formula, space group, system, theory, remark, result
ZrI2, P63/mmc, "temperature: 600, bands: hse06, carriers: holes, doping: 19", r2SCAN's bands fitted to HSE06's (with spin-orbit coupling), -, HSE06+SOC band gap of the bands used 0.68 eV
PtOsZr₂Sb₂(001), P4̄m2, -, GGA-PBEsol, -, E_vac − EF 3.90 eV
TiPt₂O₆, P4₂/mnm, -, r²SCAN, -, formation energy -1.52 eV per atom
ordered CsGe₀.₅Si₀.₅(112), I4̄c2, -, r²SCAN, may be polar, surface energy 0.24 J/m²
HgCuZr₂Hf₂, P4/mmm, spin-orbit: if heavy, "Eliashberg theory (on r2SCAN's linear response, with PBEsol's spin-orbit correction)", -, "isotropic Eliashberg Tc (r2SCAN, SOC-corrected where applicable) 0.5 K; Tc (anisotropic Eliashberg, r2SCAN, any SOC correction included) 0.8 K; λep (r2SCAN, with any SOC correction) 0.46; α²F-weighted log-average phonon energy from r2SCAN, including any correction for SOC 10.5 meV; γ (r2SCAN, with SOC correction if any) 12.64 mJ/(mol K²); clean-limit London penetration depth (r2SCAN, with any spin-orbit correction) 83 nm"
TaTiLaSrO₄N₂, P2₁, -, HSE, -, total magnetic moment per atom 0.00 Bohr magnetons per atom
Y2HfN3, C2/m, (131) surface, r²SCAN, -, surface energy 1.31 J/m²
Al₅C₃N, P6₃/mmc, -, "HSE06, without spin-orbit coupling", -, calculated absorber energy bandgap (Eg) in the photodiode 2.31 eV
Ag2ZnGeTe4, Pc, -, "derived from AMSET without the carriers' screening of phonons (r2SCAN's bands fitted to HSE06's, with spin-orbit coupling), and from the phonons' Boltzmann equation (r2SCAN+rVV10)", -, "zT_max (n-type, 300 K, calculated κ_lat) 0.35"
TaTiS₄, P2/m, -, r2SCAN+rVV10, -, bulk modulus B0 46 GPa
LaSr₂O₃, P3̄m1, -, r²SCAN, -, "minimum plasma frequency over polarization directions 0.98 eV; principal plasma energy ratio ħω_p,mid/ħω_p,max 1; total solar absorptance of a smooth, flat surface 59 %; daylight transmittance at a film thickness of 10 nm 88 %; localized surface plasmon resonance quality factor −ε1/ε2 at 633 nm 0.73; R at 633 nm 41 %"
HfGe₂N₄(110), P4₁22, -, r²SCAN, -, surface energy 1.41 J/m²
Ba₃SiO₅, I4/mcm, -, G0W0 with spin-orbit coupling, -, calculated energy band gap 5.71 eV
Zn₂HgCu₂Si₂Te₈, P4̄, -, HSE, -, volume per atom 29.1 Å³/atom
SrHfZr2N4, R3m, -, "the Boltzmann equation for a metal (r2SCAN, scaled by Ziman's formula, with PBEsol's spin-orbit correction)", -, phonon contribution to the resistivity at 77 K from Ziman's formula with the r2SCAN functional and any spin-orbit coupling (SOC) correction 3.60 μΩ-cm
Ra₂SiO₄, C2/m, -, HSE, -, "a-axis lattice thermal conductivity at 300 K (BTE, HSE06) 1.12 W/(m·K); b-axis lattice thermal conductivity at 300 K (HSE06, phonon BTE) 1.57 W/(m·K); c-axis κl at T = 300 K obtained by solving the BTE at the HSE06 level 1.33 W/(m·K); mean free path above which phonons carry half of the heat at 300 K (Boltzmann transport, HSE06) 5.7 nm; average lattice thermal conductivity without isotope scattering at 300 K from the Boltzmann transport equation using HSE06 1.32 W/(m·K); four-phonon scattering fraction for heat-carrying phonons at 300 K (BTE, HSE06) 16.3 %"